[DFT-LDA] TiSi2-type TiGe2, (100) slab: surface energy = 1.65 J/m2
[r2SCAN meta-GGA] MgBe2N2 (space group P6_3/mmc, no. 194), (20-21) slab (remark: may be polar): surface energy = 1.78 J/m2
[r2SCAN meta-GGA] Na5Ta12N20 (space group C2/m, no. 12), (101) slab: surface energy = 1.05 J/m2
[r2SCAN+rVV10] Sr2CoSb2 (space group I-42d), (101) surface (remark: may be polar): surface energy = 0.76 J/m2
[r2SCAN meta-GGA] Mg4Hf2C (space group P-3m1, no. 164), (0001) slab: surface energy = 0.80 J/m2
[r2SCAN meta-GGA] Zr2Fe3Ni (space group P6_3/mmc, no. 194), (20-21) slab: surface energy = 2.28 J/m2
[r2SCAN meta-GGA] Ca5AlSiSb (space group Ima2), (211) surface: surface energy = 0.71 J/m2
[r2SCAN meta-GGA] SrCaMgTeO6 (space group Pc), (11-1) surface: surface energy = 1.42 J/m2
[r2SCAN meta-GGA] Gd3YO6 (space group R-3, no. 148), (14-50) slab: surface energy = 1.38 J/m2
[r2SCAN+rVV10] AgCd2GaSe2S2 (space group Cm, no. 8), (11-1) slab: surface energy = 0.37 J/m2
[r2SCAN meta-GGA] MnCoGe2 (space group P2_1, no. 4), (10-1) slab: surface energy = 0.95 J/m2
[r2SCAN meta-GGA] MgBe2(PO4)2 (space group C2/c), (001) surface: surface energy = 0.56 J/m2